Simulation summary

1. gas-phase dissociation SnMe3(OMe) → SnMe2(OMe) + CH3: PBE0-D3(BJ)//ωB97X-D3(BJ) (remark: not checked against measurements) bond strength (BDE, 0 K) 2.83 eV
2. dissociation of S(O)H into SH and O in the gas phase: r²SCAN-D4//ωB97X-D3(BJ) (remark: not checked against measurements) bond strength (BDE, 0 K) 4.38 eV